DFT results

r²SCAN gives Ti3C2Si MAX phase a density of electronic states g(E) within roughly 0.4 eV on either side of the Fermi level of 0.300 states/eV per atom. LDA predicts that Na2SnCPO7 in P2_1/m has a density of electronic states g(E) within roughly 0.4 eV on either side of the Fermi level of 0.163 states/eV per atom. r²SCAN predicts that Hf5Ga3 in P6_3/mcm (+1.2% equibiaxial strain in (0001)) has a density of electronic states g(E) within roughly 0.4 eV on either side of the Fermi level of 0.649 states/eV per atom, an E(ε) − E(0) of 5.213 meV atom⁻¹ and an average of the two in-plane principal stresses (tension taken as positive) of 3.505 GPa. GGA-PBEsol predicts that Sb4Ga3AlN8 in P3m1 has a density of electronic states g(E) within roughly 0.4 eV on either side of the Fermi level of 0.249 states/eV per atom. PBE+rVV10L gives Ti4Co7Ge6 in Im-3m (in the Zr4Co7Ge6 lattice) a density of electronic states g(E) within roughly 0.4 eV on either side of the Fermi level of 0.798 states/eV per atom. LDA predicts that NbSSe in P-6m2 (ordering with P-6m2 symmetry, 30% of pairs unlike) (remark: doubtful) has a density of electronic states g(E) within roughly 0.4 eV on either side of the Fermi level of 0.710 states/eV per atom. optB88-vdW predicts that NbIrSi in Pnma has a density of electronic states g(E) within roughly 0.4 eV on either side of the Fermi level of 0.431 states/eV per atom. rev-vdW-DF2 predicts that TaW2SnSe3S5 in P3m1 (+2.4% equibiaxial strain in (0001)) (remark: doubtful: the result may owe much to the strain of another method's geometry) has a density of electronic states g(E) within roughly 0.4 eV on either side of the Fermi level of 0.317 states/eV per atom. GGA-PBEsol predicts that NbCo4Ni3Si4 in Pm has a density of electronic states g(E) within roughly 0.4 eV on either side of the Fermi level of 0.773 states/eV per atom. GGA-PBEsol predicts that W2RuFe3 in Ama2 (+1% equibiaxial strain in (010)) (remark: doubtful) has a density of electronic states g(E) within roughly 0.4 eV on either side of the Fermi level of 1.143 states/eV per atom, a spin polarisation of the electronic states near the Fermi level of 6.64 %, a largest atomic spin magnetic moment of 1.310 Bohr magnetons, an E(ε) − E(0) of 3.810 meV atom⁻¹ and an average of the two in-plane principal stresses (tension taken as positive) of 5.086 GPa. GGA-PBE predicts that Fe3Co2Ni in P2/m (+2% biaxial strain in the (100) plane) has a density of electronic states g(E) within roughly 0.4 eV on either side of the Fermi level of 0.887 states/eV per atom, a spin polarisation of the electronic states near the Fermi level of -64.51 %, a largest atomic spin magnetic moment of 2.799 Bohr magnetons and an average of the two in-plane principal stresses (tension taken as positive) of 5.843 GPa. rSCAN gives TaHfW2N4 in Cm a density of electronic states g(E) within roughly 0.4 eV on either side of the Fermi level of 0.256 states/eV per atom. LDA gives δ-MoN in P6_3mc (+2% equibiaxial strain in (0001)) (remark: doubtful: the average over energy may be far from the value at the Fermi level itself, and can even change the other way) a density of electronic states g(E) within roughly 0.4 eV on either side of the Fermi level of 0.396 states/eV per atom. AM05 predicts that SrHfRu2Ge2 in Pmn21 (+2% uniaxial strain along [010], other dimensions held) has a density of electronic states g(E) within roughly 0.4 eV on either side of the Fermi level of 0.611 states/eV per atom. LDA predicts that Ba2LaTi3O9 in P-3m1 has a density of electronic states g(E) within roughly 0.4 eV on either side of the Fermi level of 0.195 states/eV per atom. AM05 predicts that Co2Ir2NiCu3 in P1 has a density of electronic states g(E) within roughly 0.4 eV on either side of the Fermi level of 1.137 states/eV per atom, a spin polarisation of the electronic states near the Fermi level of -37.72 % and a largest atomic spin magnetic moment of 1.791 Bohr magnetons.